First-principles data

[r2SCAN on HSE06 geometries] sinoite (disilicon dinitride oxide), Mn_Si center, q = 0, S = 3/2, approximately C1 symmetry: total net spin on manganese atoms = 2.69 electrons, total net spin on nitrogen atoms = 0.12 electrons, total net spin on oxygen atoms = 0.11 electrons, total net spin on silicon atoms = 0.08 electrons